Calculated properties

r2SCAN+rVV10 with HSE06 band edges run on SiO2(001) [P41212]/Sr4As2O(001) heterojunction finished: VBM of SiO2 relative to Sr4As2O = -5.49 eV, CBM of SiO2 relative to Sr4As2O = 0.315 eV
r2SCAN+rVV10 with HSE06 band edges run on SnO2(110)/Ba2ZrO4(001) heterojunction finished: VBM of SnO2 relative to Ba2ZrO4 = -1.87 eV, CBM of SnO2 relative to Ba2ZrO4 = -3.62 eV
r2SCAN+rVV10 with HSE06 band edges run on trigonal La2O3(0001)/YVO4(110) heterojunction finished: VBM of La2O3 relative to YVO4 = 1.34 eV, CBM of La2O3 relative to YVO4 = 2.16 eV
r2SCAN+rVV10 with HSE06 band edges run on PbSe(110)/MgTe2O5(001) heterojunction finished: VBM of PbSe relative to MgTe2O5 = 0.865 eV, CBM of PbSe relative to MgTe2O5 = -2.10 eV
r2SCAN+rVV10 with HSE06 band edges run on P-3m1 MgI2(0001) on R-3m RbSmSe2(0001) (remark: 4f levels left out) finished: VBM of MgI2 relative to RbSmSe2 = -3.96 eV, CBM of MgI2 relative to RbSmSe2 = -2.33 eV
r2SCAN+rVV10 with HSE06 band edges run on AlP(111)B/hexagonal ZnS(0001)A heterojunction, coincidence cell 2 finished: VBM of AlP relative to ZnS = 0.234 eV, CBM of AlP relative to ZnS = -0.942 eV
r2SCAN+rVV10 with HSE06 band edges run on P63/mmc K3Sb(0001) on Fm-3m LiI(100) finished: VBM of K3Sb relative to LiI = 3.70 eV, CBM of K3Sb relative to LiI = -0.399 eV
r2SCAN+rVV10 with HSE06 band edges run on InSb(100)/HgCdTe2(001) [zincblende (100)] heterojunction finished: VBM of InSb relative to HgCdTe2 = 0.513 eV, CBM of InSb relative to HgCdTe2 = 0.169 eV
r2SCAN+rVV10 with HSE06 band edges run on P63/mmc InSe(0001) on Cmcm Ta3N5(001) finished: VBM of InSe relative to Ta3N5 = -0.674 eV, CBM of InSe relative to Ta3N5 = -1.79 eV
r2SCAN+rVV10 with HSE06 band edges run on P-3m1 Mg3Sb2(0001) on F-43m InSb(111)A finished: VBM of Mg3Sb2 relative to InSb = 0.112 eV, CBM of Mg3Sb2 relative to InSb = 0.541 eV
r2SCAN+rVV10 with HSE06 band edges run on BaF2(110)/PtO2(110) heterojunction, coincidence cell 3 finished: VBM of BaF2 relative to PtO2 = -2.63 eV, CBM of BaF2 relative to PtO2 = 4.09 eV
r2SCAN+rVV10 with HSE06 band edges run on Fe2O3(01-12)/rhombohedral Ga2O3(01-12) heterojunction, coincidence cell 2 finished: VBM of Fe2O3 relative to Ga2O3 = 1.03 eV, CBM of Fe2O3 relative to Ga2O3 = -0.163 eV
r2SCAN+rVV10 with HSE06 band edges run on Fm-3m LiBr(100) on P63/mmc TlInS2(0001) finished: VBM of LiBr relative to TlInS2 = -2.97 eV, CBM of LiBr relative to TlInS2 = 2.38 eV
r2SCAN+rVV10 with HSE06 band edges run on WSe2(0001)/B(10-11) heterojunction finished: VBM of WSe2 relative to B = -0.138 eV, CBM of WSe2 relative to B = -0.776 eV
r2SCAN+rVV10 with HSE06 band edges run on Li3Sb(100)/NaI(100) heterojunction finished: VBM of Li3Sb relative to NaI = 3.78 eV, CBM of Li3Sb relative to NaI = 0.343 eV
r2SCAN+rVV10 with HSE06 band edges run on CdTe(100)/Ca2Ge(100) heterojunction finished: VBM of CdTe relative to Ca2Ge = -0.961 eV, CBM of CdTe relative to Ca2Ge = -0.365 eV